Computed values

[DD-RSH-CAM] cubic La2O3 (Ia-3), C on La's site, on the 24d site with 6 O neighbours at a mean 2.45 Å: nearest-neighbour C–O distance, charge state +1 = 1.27 Å, carbon displacement from the lattice site in the +1 charge state = 1.66 Å, nearest-neighbour C–O distance, charge state -1 = 1.28 Å, carbon displacement from the lattice site in the -1 charge state = 1.95 Å
[hybrid DFT (HSE06)] MgZnO2 (Pmc21), interstitial C, an ordered alloy (remark: this charge state isn't settled): nearest-neighbour C–O distance, charge state +4 = 1.27 Å, nearest-neighbour C–O distance, charge state +2 = 1.28 Å, nearest-neighbour C–O distance, charge state +1 = 1.20 Å, nearest-neighbour C–O distance, charge state 0 = 1.30 Å